## Li₂BaPt₃P₃ (space group P-6m2)
PBEsol results
density: 9.06 g/cm³
states at Fermi level: 0.45 per eV per atom

## Na₂ZnGeO₄ (space group Pc)
r²SCAN results
density: 3.89 g/cm³
energy above competing phases: -20 meV/atom
cohesive energy: 4.25 eV/atom